Computed values

We ran HSE06 on orthorhombic CuCdGeO4 [Imma] (remark: the magnetic order is undecided) and found that its site magnetic moment (max.) is 0.75 Bohr magnetons, its saturation magnetic polarisation Js is 0.15 T and its energy of the lowest non-ferromagnetic order relative to the ferromagnetic state is 0.0 meV per magnetic atom. When a Li-for-Zn substitution in orthorhombic Zn2PCl [Pna2_1] is calculated with derived from HSE06, and from the study of a defect (r2SCAN, against HSE06's band edges), the energy separation between the dopant's acceptor level and the closer band edge is 1.17 eV. We ran the study of adsorption in BEEF-vdW (on RPBE's structures) on the orthorhombic MgIr3B4 (130) surface [Cmcm] and found that its BEEF-vdW ensemble spread of the H* binding energy is 0.06 eV. We ran r2SCAN on triclinic CaNi35Zn44 [P-1] and found that its crystallographic density Dx is 8.45 g/cm^3, its ΔE vs. competing phases is 26 meV/atom, its atomisation energy per atom is 3.10 eV atom⁻¹ and its Fermi-level density of states is 0.28 per eV per atom. When the cubic Na3As (311) surface [Fm-3m] is calculated with r2SCAN+rVV10, the specific surface energy is 0.56 J m⁻². We ran r2SCAN on hexagonal Mn3SnGe2 [P6/mmm] and found that its total magnetic moment per atom is 0.00 μB/atom. When tetragonal LiAc2AgO4 [P4/mmm] is calculated with r2SCAN, the ΔE vs. competing phases is 91 meV/atom. We ran r2SCAN+U on the rhombohedral LiCuWO4 (21-31) surface [R-3] (on: cation) and found that its CO adsorption energy at a metal or metalloid cation site is -0.33 eV, its H2O adsorption energy at a metal or metalloid cation site is -0.87 eV and its adsorption energy difference (CO minus H2O) at a metal or metalloid cation site is 0.54 eV. We ran r2SCAN on tetragonal Ti2InSn [I4/mmm] and found that its bulk modulus K is 92 GPa. When the cubic Lu3BiO6 (111) surface [Ia-3] is calculated with r2SCAN, the specific surface energy is 0.85 J m⁻². We ran r2SCAN on the tetragonal Ru2TaO6 (100) surface [P4_2/mnm] and found that its work function is 5.92 eV. We ran r2SCAN+rVV10 on Hg3BeSe4 [I-42m] and found that its calculated bandgap energy is 0.30 eV. We ran r2SCAN on FeCoB2 [Pmc21] and found that its E_form is -0.23 eV atom⁻¹. When monoclinic Sn3Ta5O15 [Pc] is calculated with r2SCAN, the shear modulus is 67 GPa and the Young's modulus of elasticity is 174 GPa. We ran r2SCAN+rVV10 on tetragonal K2Si4O9 [P-42_1m] and found that its total magnetic moment per atom is 0.00 μB/atom. We ran r2SCANh on monoclinic CuZn7Al7GeP8S8 [Cm] and found that its calculated bandgap energy is 1.63 eV. When orthorhombic Ba2TiO4 [Pnma] is calculated with r2SCAN, the E_form is -3.27 eV atom⁻¹. In the lab, Ba2TiO4 (P21/c) shows a formation enthalpy of -538 kcal/mol, or -3.333 eV/atom (298 K). When the (10-10) surface of W2Co3Si [P63/mmc] (no spin) is calculated with PBEsol, the work function is 4.94 eV. When tetragonal CsSc8Ge4N3 [P4/mmm] is calculated with r2SCAN, the bulk modulus K is 54 GPa. We ran r2SCAN on the (101) surface of Mg3(SO4)2(SeO4) [Cmcm] and found that its specific surface energy is 0.77 J m⁻². We ran HSE06 on tetragonal Ba2InAlO5 [I4/mmm] and found that its total magnetic moment per atom is 0.00 μB/atom. We ran r2SCAN on hexagonal HfTiCu [P6_3/mmc] and found that its E_form is 0.04 eV atom⁻¹. When orthorhombic WCoB [Pnma] is calculated with r2SCAN, the crystallographic density Dx is 13.92 g/cm^3, the ΔE vs. competing phases is -16 meV/atom, the atomisation energy per atom is 6.67 eV atom⁻¹ and the Fermi-level density of states is 0.20 per eV per atom. In experiments on WCoB (Pnma), the density is 13.69 g/cm³. We ran r2SCAN on the tetragonal Ti3NbTc4 (116) surface [I4/mmm] and found that its work function is 4.16 eV. When orthorhombic InGa2As3 [Cmc2_1] is calculated with r2SCAN+rVV10, the total magnetic moment per atom is 0.00 μB/atom. We ran the study of a defect in HSE06 (on r2SCAN's structures) on a N-for-O substitution in orthorhombic Cs3VO4 [Pnma] and found that its depth of the defect donor level from the conduction band edge (HSE06 hybrid functional) is 3.98 eV, its HSE06 defect acceptor level above the VBM is 2.60 eV and its deepest defect level from the nearest band edge (HSE06) is 2.60 eV. We ran r2SCAN on a neutral Mg vacancy defect in cubic Mg4Ir7Si6 [Im-3m] (Mg-rich) and found that its formation energy E_f is 2.94 eV. We ran r2SCAN on the (11-20) surface of LaMg2Ni9 [R-3m] and found that its specific surface energy is 1.81 J m⁻². We ran RPBE on LuScSeS [R3m] and found that its Ead of N using RPBE is -1.20 eV. We ran derived from HSE06, and from the study of a defect (r2SCAN+rVV10, against HSE06's band edges, with one trapped carrier's self-interaction removed) on a Li-for-Zn substitution in tetragonal Zn2AsBr [I-42d] and found that its energy separation between the dopant's acceptor level and the closer band edge is 0.92 eV. When orthorhombic Ni9CdInSnN3 [Amm2] is calculated with r2SCAN, the total magnetic moment per atom is 0.00 μB/atom. When monoclinic BaAl2As2 [P2_1/c] is calculated with r2SCAN+rVV10, the volume per atom is 25.8 Å³/atom.